According to r²SCAN+rVV10 with independent particles and HSE06's gap, where absorption reaches 1 per μm, Zn2B2O5 [Cm] (gap: HSE06, wavelength: 589, thickness: 500) (remark: by direct transitions alone, 0.35 eV above the indirect gap) has a photon energy at α = 1 × 10⁴ cm⁻¹ of 5.54 eV.
According to r²SCAN with independent particles and HSE06's gap, where absorption reaches 1 per μm, SnNa$_{2}$I$_{4}$ [C2/m] (gap: HSE06, wavelength: 589, thickness: 500) (remark: by direct transitions alone, 0.04 eV above the indirect gap) has a photon energy at α = 1 × 10⁴ cm⁻¹ of 2.33 eV.